Simulation summary

formula	space group	system	functional	net μ_spin per cell [Bohr magnetons]	maximum atom-resolved spin moment [Bohr magnetons]
BaSi6N8	Imm2	C incorporated on the N sublattice (C_N) (site 3 of 3), 1 in 16	PBE+D3	1	0.779